triclinic Br10PdY6 (space group P-1, No. 2), O atom occupying a Br lattice site, Wyckoff 2i, x = 0.45, y = 0.82, z = 0.09, growth conditions giving the defect its lowest formation energy by r2SCAN+rVV10 with HSE06 band edges (remark: further charges may be stable) => formation energy ΔEf with the Fermi level at the center of the bandgap 1.24 eV
Ba5Fe4S11 (space group Pmn21), (100) surface, ending in S over Ba and BaS, from the bulk band edges by HSE06 hybrid DFT => EA 2.71 eV
Ruddlesden-Popper F7K3Zn2, O atom occupying a F lattice site, 8g site at (0, 0.5, 0.09) by HSE06 hybrid DFT => (0/+) level relative to the valence band maximum 0.26 eV, (0/+) level's depth below the conduction band minimum 6.37 eV, (-/0) level relative to the valence band maximum 3.07 eV, (-/0) level's depth below the conduction band minimum 3.56 eV
boron nitride, migration of the F interstitial, zinc-blende, q=-1 by HSE06 hybrid DFT (remark: r2SCAN's barrier changed by -0.42 eV from the smaller supercell to the larger, so it may not be converged in the cell's size; r2SCAN's value in the smaller cell, where this and the later corrections are taken, differs from the larger cell's by 0.39 eV; this method missed its lab check) => migration barrier in all three dimensions 1.13 eV
La2PdAu3Ge4 (space group P4mm), (001) surface, ending in Ge over 2 Au by r2SCAN meta-GGA => E_vac − EF 4.59 eV
cubic BSc3Sn (space group Pm-3m, No. 221), (111) face, terminated by a half-occupied layer of B over Sc3Sn by r2SCAN meta-GGA => azimuthally averaged tensile surface stress 0.8 N/m
orthorhombic AuEuIn (space group Pnma, No. 62), neutral In vacancy, under indium-rich conditions by r2SCAN meta-GGA => unrelaxed formation energy E_f 1.76 eV, Δμ_tot 0.2 μB
orthorhombic Ba4O10Ti3 (space group Fmm2, No. 42), O vacancy, multiplicity 8, Wyckoff letter c, fractional position 0, 0.07, 0.52 by r2SCAN with HSE06 band edges (remark: further charges may be stable) => luminescence band width at 300 K for capture of a hole by the defect with charge +1 0.46 eV
C12H16AgBF4N4O2 (space group P-4), (111) surface, ending in half a plane of H over 2 H, half a plane of C, CN (out of CH2N), H, C (out of CN) and H, from the bulk band edges by HSE06 hybrid DFT => EA 0.96 eV
B2 AgMg, (110) face, terminated by AgMg over AgMg by r2SCAN meta-GGA => azimuthally averaged tensile surface stress 1.0 N/m
zinc-blende GaAs (space group F-43m), interstitial Mg by r2SCAN with HSE06 band edges => (+/2+) level relative to the valence band maximum 1.33 eV, (+/2+) level's depth below the conduction band minimum 0.02 eV, (0/+) level's depth below the conduction band minimum 0.01 eV
tetragonal ordered ZnSn0.5Si0.5As2 (space group I-4, No. 82), Al atom occupying a Zn lattice site, 2a position with (x, y, z) = (0, 0, 0) by r2SCAN with HSE06 band edges => (0/+) level relative to the valence band maximum 1.36 eV, (0/+) level's depth below the conduction band minimum 0.01 eV
monoclinic IGZO (space group P2/m, No. 10), Ga on the Zn site complexed with a N atom occupying an O lattice site, atomically ordered alloy by HSE06 hybrid DFT (remark: Ga_Zn–N_O(+4) may not be converged) => (+/4+) level relative to the valence band maximum 0.45 eV, (+/4+) level's depth below the conduction band minimum 2.54 eV
cubic Ag3NbS4 (space group P-43m, No. 215), Nb on the Ag site, under the most favorable growth conditions for the defect by r2SCAN+rVV10 with HSE06 band edges => formation energy ΔEf with the Fermi level at the center of the bandgap 2.93 eV
PtSiSb (space group Pbca), Se on Sb's site, in the growth that favours it most by r2SCAN with HSE06 band edges => charge-state +1 formation energy (EF at the VB maximum) 0.56 eV, charge-state 0 formation energy (EF at the VB maximum) 0.94 eV
Pb2TeBr2 (space group P-3m1) by HSE06 hybrid DFT => calculated bandgap in the monolayer limit 2.41 eV
orthorhombic ordered Mg0.5Zn0.5S (space group Pmc21, No. 26), Fe atom occupying a Mg lattice site by r2SCAN with HSE06 band edges => zero-phonon line for electron capture in charge state +1 2.44 eV, Franck–Condon relaxation energy on electron trapping by the +1 charge state 0.34 eV, avg. phonon energy (e⁻ capture at q = +1) 35 meV, lower-bound Huang-Rhys factor for capture of an electron by the defect with charge +1 9.7, classical barrier for nonradiative electron capture in the +1 charge state 3.20 eV, photoluminescence peak energy for radiative recombination of a conduction-band electron with the defect in charge state +1 2.10 eV
Na2MgSi5O12 (space group P2/c), Si vacancy, site 2f at 0.5 0.85 0.25 by HSE06 hybrid DFT => (3-/2-) level relative to the valence band maximum 3.07 eV, (3-/2-) level's depth below the conduction band minimum 3.93 eV, (4-/3-) level relative to the valence band maximum 3.80 eV, (4-/3-) level's depth below the conduction band minimum 3.20 eV
monoclinic BaNiO8S2 (space group C2/m, No. 12), (100) face, terminated by O over O, from the bulk band edges by r2SCAN+U => EA 3.59 eV
monoclinic BaO6Sr5 (space group C2/m, No. 12), (10-1) face, terminated by BaO6Sr5 over BaO6Sr5 by r2SCAN meta-GGA => specific surface energy 0.57 J/m2
Ag0.5Cu0.5AlO2 (space group R-3m), random alloy by r2SCAN meta-GGA => formation energy from the elements -2.22 eV atom⁻¹
rhombohedral Fe2O4Y (space group R-3m, No. 166), (10-110) face, terminated by O over Fe (out of FeO), O, O (out of FeO), Y, FeO and O by r2SCAN meta-GGA => magnetization integrated within the sphere around each topmost Fe atom 3.66 μB
orthorhombic AsInS3 (space group Pnma, No. 62), native S interstitial, under the most favorable growth conditions for the defect by r2SCAN+rVV10 with HSE06 band edges (remark: further charges may be stable) => charge-state -2 formation energy (EF at the VB maximum) 4.21 eV
rhombohedral Al4C3 (space group R-3m), (0001) surface, ending in Al over C, from the bulk band edges by r2SCAN meta-GGA => EA 2.44 eV
wurtzite beryllium telluride (space group P63mc, No. 186), F atom occupying a Te lattice site, under the most favorable growth conditions for the defect by r2SCAN with HSE06 band edges => charge-state +1 formation energy (EF at the VB maximum) 1.65 eV, charge-state 0 formation energy (EF at the VB maximum) 3.44 eV, charge-state -1 formation energy (EF at the VB maximum) 5.28 eV
trigonal platinum monoboride (space group P-3m1, No. 164), (10-10) face, terminated by PtB over PtB by r2SCAN meta-GGA => azimuthally averaged tensile surface stress 0.7 N/m
wurtzite zinc oxide, Al atom occupying a Zn lattice site by HSE06 hybrid DFT (remark: shallow levels aren't counted) => energetically favoured charge state throughout the gap 1 e
monoclinic AgAlCdTe3 (space group Cm, No. 8), Fe atom occupying an Al lattice site by HSE06 hybrid DFT => (-/0) level relative to the valence band maximum 0.01 eV, (-/0) level's depth below the conduction band minimum 1.32 eV
trigonal Al3Cl12Dy (space group P3112, No. 151), (10-10) face, terminated by 2 Cl over 2 Cl (out of DyCl2), 2 Al, 2 Cl, 2 Cl, 2 Cl and Dy2Cl6, from the bulk band edges by r2SCAN+rVV10 (remark: 4f levels left out) => EA 3.97 eV
monoclinic BaGeO5Zr (space group C2/c, No. 15), (110) face, terminated by O over Ba, from the bulk band edges by HSE06 hybrid DFT => VBM depth below vacuum 8.16 eV
chalcopyrite zinc tin nitride (space group I-42d, No. 122) by r2SCAN meta-GGA => calculated energy gap 0.39 eV
hexagonal B2K3O12Ta3 (space group P-62m, No. 189), (10-10) face, terminated by a half-occupied layer of O over K, from the bulk band edges by HSE06 hybrid DFT => VBM depth below vacuum 8.04 eV